Computed values

r2SCAN run on Ti3Rh2Pd in P4/mmm, (101) surface, 11.2 Å film finished: ⟨d_NN⟩ = 2.572 Å, film thickness measured between the outermost atomic centers = 10.05 Å, minimum distance between any two atoms = 2.469 Å
r2SCAN run on Zr3NO in R-3, (0001) surface, 10.4 Å film finished: ⟨d_NN⟩ = 2.178 Å, film thickness measured between the outermost atomic centers = 9.689 Å, minimum distance between any two atoms = 2.082 Å
r2SCAN run on ScZr3In3 in P63/m, (0001) face, 7.3 Å thick finished: ⟨d_NN⟩ = 3.043 Å, film thickness measured between the outermost atomic centers = 5.174 Å, minimum distance between any two atoms = 2.987 Å
r2SCAN run on MgLa3Al2 in P4/mmm, (110) surface, 5.3 Å film finished: ⟨d_NN⟩ = 3.180 Å, film thickness measured between the outermost atomic centers = 3.608 Å, minimum distance between any two atoms = 3.139 Å
r2SCAN run on NbPd2 in I4/mmm, (110) surface, 4.7 Å film finished: ⟨d_NN⟩ = 2.608 Å, film thickness measured between the outermost atomic centers = 2.243 Å, minimum distance between any two atoms = 2.608 Å
PBEsol run on UHg2 in P6/mmm, (11-20) face, 5.1 Å thick finished: ⟨d_NN⟩ = 2.950 Å, film thickness measured between the outermost atomic centers = 2.977 Å, minimum distance between any two atoms = 2.950 Å
r2SCAN run on Ti4RuPd in P4/mmm, (110) surface, 4.3 Å film finished: ⟨d_NN⟩ = 2.569 Å, film thickness measured between the outermost atomic centers = 2.608 Å, minimum distance between any two atoms = 2.469 Å
r2SCAN run on Fe4ZnGa in C2/m, (010) face, 4.0 Å thick finished: ⟨d_NN⟩ = 2.445 Å, film thickness measured between the outermost atomic centers = 2.289 Å, minimum distance between any two atoms = 2.400 Å